{"formula": "diamond (C)", "case": "W_C defect, charge 0, spin 1, about Td symmetry, nucleus: W with 12 C at 1.86 to 2.59 Å, part of the defect and with the most spin", "xc": "DD-PBE0 on HSE06 geometries", "remark": "transition-metal guests' couplings missed their lab check; the orbital term is left out, and may be large; the isotropic part lacks core polarization", "axial hyperfine parameter b for ¹⁸³W (with A∥ = a + 2b) [MHz]": 0.00}